Calculated properties

crystal	symmetry	method	energy of formation [eV/atom]	expt.
tetragonal HfIrSn4	P4/nbm	PBEsol	-0.25	-
wurtz-stannite Li2CdGeS4	-	r2SCAN+rVV10	-1.00	-
Mg2ScS3	C2/m	r2SCAN	-1.73	-
rhombohedral Mg3GeSe4	R3m	r2SCAN+rVV10	-1.14	-
orthorhombic Tl2TeO3	Pna21	r2SCAN+rVV10	-1.00	-
Cs3Pb2F7	Pnma	r2SCAN	-2.73	-
orthorhombic Ca2ThTe4	Cmmm	r2SCAN	-1.70	-
tetragonal Zr2PdSb3	P-4m2	r2SCAN	-0.67	-
cubic Ac4Bi3Po	Pm-3m	r2SCAN+rVV10	-1.36	-
triclinic MgBe2Cl6	P-1	r2SCAN+rVV10	-1.82	-
tetragonal Dy2Hg2Sn	P4/mbm	r2SCAN	-0.57	-
K4SeS	I41/amd	r2SCAN	-1.28	-
CaZnNI	Pnma	r2SCAN	-0.98	-
rhombohedral Mg(OH)Cl	R3m	r2SCAN	-2.00	Mg(OH)Cl (phase not stated): formation enthalpy -799.2 kJ/mol (298 K)
hexagonal Sc2WAlC2	P63/mmc	r2SCAN	-0.54	-
Ni3P	I-4	r2SCAN	-0.44	formation enthalpy -52.4 kcal/mol (298 K)
trigonal PdTe5	P-3m1	r2SCAN	-0.10	-
Li2SrNi2N2	Cmmm	r2SCAN+rVV10	-0.54	-
hexagonal HgGa2Se2	P-6m2	r2SCAN+rVV10	-0.50	-
KGe3TaO9	P-6c2	r2SCAN	-2.21	-
orthorhombic CoRh2Zn	Pmc21	r2SCAN	-0.21	-
Na2PdCl6	P-31m	r2SCAN+rVV10	-1.22	-
NiAs-type BaO	-	r2SCAN+rVV10	-2.82	BaO (NaCl type, Fm-3m): formation enthalpy -2.868 eV/atom (298 K)
tetragonal NaMgMnGe2	P4/nmm	r2SCAN	-0.12	-